Computed values

slab model of the orthorhombic Pca21 HfO2 (011) surface (free-standing, 8 cation layers), c as the polar axis, uptake of 2 H2O per surface in a 37 Å² cell by r2SCAN+rVV10 (remark: not checked against measurements; sensitive to the arrangement of H; the k-mesh can miss a band edge) -> IE (positive polar face) 3.88 eV, ionization energy (IE) at the face with negative polarization charge 6.32 eV, depth of the conduction band minimum below the vacuum level of the positive polar face 0.87 eV, electron affinity (EA) on the face with negative polarisation charge 3.31 eV, calculated band gap (counting any surface states) 3.01 eV
freestanding ZrO2 membrane with (100) faces and 6 cation layers, derived from the monoclinic P21/c polymorph, substitutional NH on O sites, 1 per side per 28 Å² cell by r2SCAN+rVV10 (remark: not checked against measurements; sensitive to the arrangement of H; the k-mesh can miss a band edge) -> E_vac − E_VBM averaged over both surfaces 6.20 eV, EA (average of both surfaces) 2.10 eV, calculated band gap (counting any surface states) 4.09 eV
slab model of the orthorhombic Pca21 Hf0.5Zr0.5O2 (011) surface (free-standing, 8 cation layers), polar axis c, Hf and Zr in alternate planes, at -3% biaxial strain, with 1 × (OH⁻ added on the positive face and H⁺ added on the negative face) per 35 Å² cell by one-shot HSE06 on r2SCAN+rVV10 orbitals and geometries (remark: not checked against measurements; sensitive to the arrangement of H; the k-mesh can miss a band edge) -> IE (positive polar face) 7.47 eV, ionization energy (IE) at the face with negative polarization charge 6.57 eV, depth of the conduction band minimum below the vacuum level of the positive polar face 2.31 eV, electron affinity (EA) on the face with negative polarisation charge 1.40 eV, calculated band gap (counting any surface states) 5.17 eV